crystal & symmetry & system & method & remark & result \\
\hline
ZnBeO$_{2}$ & I$\bar{4}$2d & (1 1 0) surface plane, slab: large & the study of adsorption in HSE06 (starting from r2SCAN's structures) & - & E$_{ads}$(H) from HSE06 1.12 eV \\
Ta5Mo11 & P4/mmm & (110) surface & the study of adsorption in HSE06 (starting from r2SCAN's structures) & - & E$_{ads}$(H) from HSE06 -0.996 eV \\
La2Ni4Sn3Ge & P-4m2 & (112) surface & the study of adsorption in HSE06 (starting from r2SCAN's structures) & - & E$_{ads}$(H) from HSE06 -0.49 eV; adsorption energy E$_{ads}$ of CO calculated with the HSE06 hybrid functional -1.682 eV; ΔE$_{ads}$(H) − ΔE$_{ads}$(CO) (HSE06) 1.19 eV \\
La$_{5}$Cu$_{6}$ & Cmmm & (0 1 0) surface plane & the study of adsorption in HSE06 (starting from r2SCAN's structures) & on one of two sides that nearly tie & E$_{ads}$(H) from HSE06 -0.648 eV \\
Ir3Si5 & P21/c & (10-1) surface & the study of adsorption in HSE06 (starting from r2SCAN's structures) & - & E$_{ads}$(H) from HSE06 -0.73 eV \\
Tl$_{2}$Sn$_{2}$S$_{3}$ & C2/c & (2 0 $\bar{1}$) surface plane & the study of adsorption in HSE06 (starting from r2SCAN+rVV10's structures) & at this coverage & E$_{ads}$(H) from HSE06 1.02 eV \\
Ga4GeSb2Te & I-4 & (110) surface, slab: large & the study of adsorption in HSE06 (starting from r2SCAN's structures) & at this coverage & E$_{ads}$(H) from HSE06 0.06 eV \\
niobium tetratelluride & P4/mcc & (1 0 0) surface plane & the study of adsorption in HSE06 (starting from r2SCAN's structures) & - & E$_{ads}$(H) from HSE06 0.22 eV; E$_{ads}$(N) from HSE06 2.41 eV; HSE06 adsorption energy difference ΔE_H* − ΔE_N* -2.19 eV \\
AgCd2AlTe4 & I-42m & (102) surface & the study of adsorption in HSE06 (starting from r2SCAN+rVV10's structures) & at this coverage & E$_{ads}$(H) from HSE06 0.80 eV \\
Hf$_{4}$BN$_{2}$ & C2/m & (3 1 $\bar{1}$) surface plane & the study of adsorption in HSE06 (starting from r2SCAN's structures) & - & E$_{ads}$(H) from HSE06 -0.837 eV \\
Sc$_{3}$Cu$_{2}$Ga & P$\bar{3}$m1 & (11$\bar{2}$0) surface plane & the study of adsorption in HSE06 (starting from r2SCAN+rVV10's structures) & - & E$_{ads}$(H) from HSE06 -1.017 eV \\
NiIrSi & Pnma & (2 1 0) surface plane & the study of adsorption in HSE06 (starting from r2SCAN's structures) & - & E$_{ads}$(H) from HSE06 -0.812 eV \\
Ac$_{3}$Mg$_{2}$Au$_{3}$In & Amm2 & (0 0 1) surface plane & the study of adsorption in HSE06 (starting from r2SCAN's structures) & on one of two sides that nearly tie & E$_{ads}$(H) from HSE06 -0.40 eV; ΔE$_{ads}$(H) − ΔE$_{ads}$(CO) (HSE06) 0.70 eV \\
BaSn$_{3}$O$_{4}$ & P$\bar{6}$2c & (10$\bar{1}$2) surface plane & the study of adsorption in HSE06 (starting from r2SCAN+rVV10's structures) & - & E$_{ads}$(H) from HSE06 -0.03 eV \\
Ti$_{3}$ON & C2/m & (1 3 1) surface plane & the study of adsorption in HSE06 (starting from r2SCAN's structures) & - & E$_{ads}$(H) from HSE06 -0.76 eV \\
NbIrSi & Pnma & (210) surface & the study of adsorption in HSE06 (starting from r2SCAN's structures) & - & E$_{ads}$(H) from HSE06 -0.908 eV \\
PbLa2Te4 & I-42d & (100) surface & the study of adsorption in HSE06 (starting from r2SCAN+rVV10's structures) & at this coverage & E$_{ads}$(H) from HSE06 1.33 eV \\
Ag2MgGeS4 & I-4 & (110) surface & the study of adsorption in HSE06 (starting from r2SCAN's structures) & - & E$_{ads}$(H) from HSE06 0.72 eV \\
Cr$_{2}$UO$_{6}$ & P$\bar{3}$1m & (10$\bar{1}$1) surface plane & the study of adsorption in HSE06 (starting from r2SCAN's structures) & - & E$_{ads}$(H) from HSE06 -1.07 eV; adsorption energy E$_{ads}$ of CH$_{3}$ calculated with the HSE06 hybrid functional -0.66 eV; ΔE$_{ads}$(H) − ΔE$_{ads}$(CH$_{3}$) (HSE06) -0.41 eV \\
Ti$_{3}$SiN$_{2}$ & P6$_{3}$/mmc & (10$\bar{1}$0) surface plane & the study of adsorption in HSE06 (starting from r2SCAN's structures) & - & E$_{ads}$(H) from HSE06 -0.23 eV; adsorption energy E$_{ads}$ of OH calculated with the HSE06 hybrid functional -1.224 eV; ΔE$_{ads}$(H) − ΔE$_{ads}$(OH) (HSE06) 0.99 eV \\
ScNiB$_{3}$ & Cmcm & (0 1 0) surface plane & the study of adsorption in HSE06 (starting from r2SCAN's structures) & - & E$_{ads}$(H) from HSE06 -0.928 eV; adsorption energy E$_{ads}$ of CO calculated with the HSE06 hybrid functional -1.58 eV; ΔE$_{ads}$(H) − ΔE$_{ads}$(CO) (HSE06) 0.65 eV \\
Cs$_{2}$KZrOF$_{5}$ & I4mm & (1 0 0) surface plane & the study of adsorption in HSE06 (starting from r2SCAN's structures) & at this coverage & E$_{ads}$(H) from HSE06 1.35 eV \\
Zr$_{2}$AlN MAX phase & - & (10$\bar{1}$0) surface plane & the study of adsorption in HSE06 (starting from r2SCAN's structures) & - & E$_{ads}$(H) from HSE06 -0.961 eV \\
Hf$_{5}$Ga$_{3}$ & P6$_{3}$/mcm & (11$\bar{2}$2) surface plane & the study of adsorption in HSE06 (starting from r2SCAN's structures) & - & E$_{ads}$(H) from HSE06 -1.39 eV \\
Cu2CdSiS4 & Pmn21 & (010) surface & the study of adsorption in HSE06 (starting from r2SCAN's structures) & - & E$_{ads}$(H) from HSE06 1.54 eV \\
LiCu$_{3}$ & I4/mmm & (1 1 2) surface plane & the study of adsorption in HSE06 (starting from r2SCAN's structures) & - & E$_{ads}$(H) from HSE06 -0.54 eV; E$_{ads}$(S) from HSE06 -1.59 eV; HSE06 adsorption energy difference ΔE_H* − ΔE_S* 1.04 eV \\
zinc metagermanate ilmenite & - & (0001) surface plane & the study of adsorption in HSE06 (starting from r2SCAN's structures) & at this coverage & E$_{ads}$(H) from HSE06 1.33 eV \\
ScTi$_{5}$N$_{6}$ & C2/m & (1 0 $\bar{1}$) surface plane & the study of adsorption in HSE06 (starting from r2SCAN's structures) & - & E$_{ads}$(H) from HSE06 0.20 eV \\
Cr$_{8}$O$_{21}$ & P$\bar{1}$ & (0 1 2) surface plane & the study of adsorption in HSE06 (starting from r2SCAN's structures) & - & E$_{ads}$(H) from HSE06 -1.19 eV \\
BaAg$_{2}$GeS$_{4}$ & I$\bar{4}$2m & (1 0 0) surface plane, slab: large & the study of adsorption in HSE06 (starting from r2SCAN+rVV10's structures) & - & E$_{ads}$(H) from HSE06 1.14 eV \\
La$_{2}$Rh$_{3}$Bi$_{2}$ & I2$_{1}$3 & (1 1 0) surface plane & the study of adsorption in HSE06 (starting from r2SCAN's structures) & - & E$_{ads}$(H) from HSE06 -0.59 eV; adsorption energy E$_{ads}$ of CO calculated with the HSE06 hybrid functional -2.188 eV; ΔE$_{ads}$(H) − ΔE$_{ads}$(CO) (HSE06) 1.60 eV \\
TiAg$_{3}$ & P4/nmm & (0 0 1) surface plane & the study of adsorption in HSE06 (starting from r2SCAN's structures) & on one of two sides that nearly tie & E$_{ads}$(H) from HSE06 0.20 eV \\